First-principles data

Q: What does r2SCAN on r2SCAN+rVV10 geometries give for intact adsorbed Pt(MeCp)Me3 on bare Rh(111) surface (coverage 1.01 per nm²) (remark: partly dissociated, with a bond stretched by over 18%)?
A: The Φ_(surface+adsorbate) is 4.22 eV.

Task: estimate the r2SCAN on r2SCAN+rVV10 geometries result for intact adsorbed Pt(MeCp)Me3 on clean (110)-oriented NiAl surface (coverage 1.08 per nm²).
Answer: Φ_(surface+adsorbate) 4.52 eV

Q: What does r2SCAN on r2SCAN+rVV10 geometries give for reacted SiI4 (split into I3Si (on Ti) and I (on Ti)) on clean (100)-oriented TiN surface (coverage 0.86 per nm²) (remark: other products may be lower)?
A: The Φ_(surface+adsorbate) is 4.48 eV.

Task: estimate the r2SCAN on r2SCAN+rVV10 geometries result for intact adsorbed HfCp(NMe2)3 on bare Pt(111) (coverage 0.94 per nm²).
Answer: Φ_(surface+adsorbate) 3.36 eV

Q: What does r2SCAN on r2SCAN+rVV10 geometries give for reacted WCl6 (split into Cl4W (on W) and 2 × Cl (on W)) on bare W(110) surface (coverage 0.88 per nm²) (remark: other products may be lower)?
A: The Φ_(surface+adsorbate) is 4.42 eV.

Task: estimate the r2SCAN on r2SCAN+rVV10 geometries result for intact adsorbed HexSH on H/Ru(0001) (1 ML, fcc hollow) (coverage 0.99 per nm²).
Answer: Φ_(surface+adsorbate) 4.63 eV

Q: What does r2SCAN on r2SCAN+rVV10 geometries give for the adsorbed product of the step CoCp2 → Co(C5H5)* + C5H5* on bare Al(111) surface (coverage 0.91 per nm²) (remark: the product may have lower forms)?
A: The Φ_(surface+adsorbate) is 3.77 eV.

Task: estimate the r2SCAN on r2SCAN+rVV10 geometries result for reacted GaCl3 (split into Cl2Ga (on Ir) and Cl (on Ir)) on (2×2)-O_fcc/Ir(111) at θ_O = 0.25 (coverage 0.98 per nm²) (remark: other products may be lower).
Answer: Φ_(surface+adsorbate) 6.18 eV

Q: What does r2SCAN on r2SCAN+rVV10 geometries give for reacted SiMe3F (split into C3H9Si (on Si and Ti) and F (on Ti)) on clean (001)-oriented C54 TiSi2 surface (coverage 0.64 per nm²) (remark: the thin slab distorts; the surface is metastable, as it has a lower form; other products may be lower)?
A: The Φ_(surface+adsorbate) is 3.70 eV.

Task: estimate the r2SCAN on r2SCAN+rVV10 geometries result for intact adsorbed SiMe2(NMe2)2 on bare Cu(100) surface (coverage 0.99 per nm²).
Answer: Φ_(surface+adsorbate) 2.90 eV

Q: What does r2SCAN on r2SCAN+rVV10 geometries give for reacted SiHCl3 (split into ClSi (on Ta), H (on Ta) and 2 × Cl (on Ta)) on bare Ta(110) (coverage 0.81 per nm²) (remark: other products may be lower)?
A: The Φ_(surface+adsorbate) is 4.85 eV.